compound, symmetry, case, functional, mean density of states in a window of roughly ±0.4 eV centred on EF [states/eV per atom]
CoNi2Al4, R-3m, "gold substitutional on nickel, 1 out of 8", r2SCAN, 0.273
Sc2SbBi, R-3m, -, r2SCAN, 0.174
Ti5Se8, C2/m, "sulfur substitutional on selenium (site 3 of 3), 1 out of 16", PBEsol, 0.617
ZrZnInAl, Pmmm, "neutral missing indium atom, supercell of 32 atoms", HSE06, 0.247
La3NiAl5, P31m, "neutral nickel-on-aluminum antisite defect (9-fold site), supercell of 27 atoms", r2SCAN+rVV10, 0.582
VCr5, Cmmm, "neutral missing chromium atom (next to 8 Cr), supercell of 24 atoms", HSE06, 0.492
MgGa, P-1, -, LDA, 0.312
W3Mo3Cr2N8, P3m1, "carbon substitutional on nitrogen (site 8 of 8), 4.17% C substitution", r2SCAN, 0.457